DFT results

[MACE-MPA-0 (machine-learned potential)] iron nickel boride Fe3NiB2 [Fmm2, no. 42] (remark: without LO-TO splitting): ω_max(Γ) = 496 cm-1
[SevenNet-0 (machine-learned potential)] Pd-Ni-Ag-In compound PdNiAgIn2 [P3m1, no. 156] (remark: without LO-TO splitting): ω_max(Γ) = 189 cm-1
[PBE+D3] calcium cadmium chloride CaCdCl4 [C2/m, no. 12] (remark: without LO-TO splitting): ω_max(Γ) = 253 cm-1
[PET-OMAD-S (machine-learned potential)] Ti-Ta-Ru-Al compound TiTaRu4Al2 [R-3m, no. 166] (remark: without LO-TO splitting): ω_max(Γ) = 318 cm-1
[PET-MAD-S 1.6 (machine-learned potential)] PtPdGeSi [Pmn21] (remark: without LO-TO splitting): ω_max(Γ) = 375 cm-1
[SevenNet-l3i5 (machine-learned potential)] strontium scandium vanadium oxide Sr2ScVO6 [I4/m, no. 87] (remark: without LO-TO splitting): ω_max(Γ) = 759 cm-1
[EAM (force field)] Fe-Co-Pt compound FeCo2Pt3 [P4/mmm, no. 123] (remark: without LO-TO splitting): ω_max(Γ) = 242 cm-1
[PET-OMAD-S (machine-learned potential)] ordered LiMg0.5Zn0.5Ag2 [R-3m, no. 166] (remark: without LO-TO splitting): ω_max(Γ) = 356 cm-1